Calculated properties

Si–N bond cleavage by F⁻ in the silicon nitride cluster model Si(NH2)F2-NHSiH3 in aqueous solution, plus 3 explicit H2O, etchant conc. 1 M, proceeding associatively / r2SCAN-D4/SMD//B3LYP-D4 (remark: this method missed its lab check; in ωB97M-V/SMD it lies below a neighboring minimum, so is no barrier from that side) / Gibbs energy of the hydrogen-transfer transition state TS5 referenced to infinitely separated reactants at 25 °C -10.1 kJ mol⁻¹
Si–N bond cleavage by aqueous H2PO4⁻ in the silicon nitride cluster model SiF3-N(SiH3)2, plus 3 explicit H2O, etchant conc. 1 M, proceeding associatively / ωB97M-V/C-PCM//B3LYP-D4 (remark: this method missed its lab check; the vibrations don't confirm a saddle) / Gibbs energy of the hydrogen-transfer transition state TS5 referenced to infinitely separated reactants at 25 °C -13.8 kJ mol⁻¹
oxidation of the Ga–As bond in the GaAs cluster model GaCl2(H2O)-AsH2 by Br2 in aqueous solution, microsolvated by 3 additional H2O, c(etchant) = 1 mol/L, oxidation in multiple steps / ωB97M-V/SMD//B3LYP-D4 (remark: this method missed its lab check; in ωB97M-V/SMD it lies below a neighboring minimum, so is no barrier from that side; includes the metal's uptake of water; the metal may hold too few waters) / Gibbs energy of the hydrogen-transfer transition state TS5 referenced to infinitely separated reactants at 25 °C -125.1 kJ mol⁻¹
the aqueous cleavage of the Si-N bond of Si(NH2)3-NH2 (a cluster model of silicon nitride) by HF with acetic acid, 3 further explicit waters, etchant at 1 mol/L, its parts already together, associative path / ωB97M-V/C-PCM//B3LYP-D4 (remark: this method missed its lab check) / Gibbs energy of the hydrogen-transfer transition state TS5 referenced to infinitely separated reactants at 25 °C -36.8 kJ mol⁻¹ / relative Gibbs energy of intermediate 5 (adduct, 25 °C, separated reactants = 0) -88.1 kJ mol⁻¹ / ΔG(TS6, Si–N cleavage) vs. separated reactants at 25 °C -62.9 kJ mol⁻¹ / ΔG of the product complex vs. separated reactants (25 °C) -109.7 kJ mol⁻¹
the aqueous cleavage of the Ge-O bond of Ge(OH)F2-OGe(OH)3 (a cluster model of GeO2) by HF, 3 further explicit waters, etchant at 1 mol/L, associative path / PBE0-D3(BJ)/SMD//B3LYP-D4 (remark: this method missed its lab check) / Gibbs energy at 25 °C of the fifth transition state, in which the germanium–oxygen bond breaks, measured from the separate reactants 17.3 kJ mol⁻¹ / ΔG of the product complex vs. separated reactants (25 °C) -13.0 kJ mol⁻¹
aqueous Si-N acid hydrolysis of Si(NH2)3-NHSiH3 (SiN cluster model) with H3O⁺, plus 3 explicit H2O, etchant conc. 1 M, proceeding associatively / ωB97M-V/SMD//B3LYP-D4 (remark: this method missed its lab check; in ωB97M-V/SMD it lies below a neighboring minimum, so is no barrier from that side) / Gibbs energy of the hydrogen-transfer transition state TS5 referenced to infinitely separated reactants at 25 °C -54.2 kJ mol⁻¹
bond-cleaving attack of HF, accompanied by H3PO4, on the Si–N bond of the Si3N4 cluster model Si(NH2)3-NHSiH3 in water, associative mechanism, 3 additional explicit waters, preformed etchant complex at 1 mol/L / ωB97M-V/C-PCM//B3LYP-D4 (remark: this method missed its lab check) / Gibbs energy of the hydrogen-transfer transition state TS5 referenced to infinitely separated reactants at 25 °C -85.1 kJ mol⁻¹ / relative Gibbs energy of intermediate 5 (adduct, 25 °C, separated reactants = 0) -95.5 kJ mol⁻¹ / ΔG(TS6, Si–N cleavage) vs. separated reactants at 25 °C -54.8 kJ mol⁻¹ / ΔG of the product complex vs. separated reactants (25 °C) -116.6 kJ mol⁻¹